First-principles data

amorphous gallium zinc oxide with an atomic Ga:Zn ratio of 5:1, Ga atom (neighbours O at 1.82, 1.83 and 1.84 Å; nearest metal Ga at 2.80 Å; 1.68 Å from the defect) at an O vacancy with one H 2.5 Å away (charge 0; as H on metal; the missing O was bonded to 2 Ga and 1 Zn; the metals nearest to the vacant site are Ga at 1.7 Å, Ga at 1.8 Å, Zn at 2.4 Å, Ga at 2.9 Å and Ga at 3.1 Å); LAK on r²SCAN geometries (remark: not checked against measurements; a learned potential made the glass; the isotropic part lacks core polarization; this form is never the stable one in HSE06); isotropic average Tr(A)/3 of the ⁶⁹Ga hyperfine tensor: 493 MHz; ⁶⁹Ga hyperfine tensor eigenvalue closest to zero: 436 MHz; intermediate-magnitude principal component of the gallium-69 hyperfine interaction: 441 MHz; ⁶⁹Ga hyperfine principal value (largest in magnitude): 602 MHz